First-principles data

Within GGA-PBEsol, copper atoms randomly occupying aluminum lattice sites in Al in #225 (defect-to-lattice-site ratio 12.0:100) is found to have a typical Cu–Cu nearest-neighbor distance of 2.86 Å, a typical d_NN(Cu→Al) of 2.69 Å and a typical Al–Al nearest-neighbor distance of 2.75 Å.